First-principles data

Calculations on VCr2Mn in I4/mmm with HSE yield a density of electronic states g(E) within roughly 0.4 eV on either side of the Fermi level of 0.331 states/eV per atom.
With HISS, we obtain for a neutral Ti vacancy (site 2 of 4) in Ti9NbZn2 in P4/mmm (24-atom cell) (remark: doubtful: the average over energy may be far from the value at the Fermi level itself, and can even change the other way) a density of electronic states g(E) within roughly 0.4 eV on either side of the Fermi level of 0.854 states/eV per atom.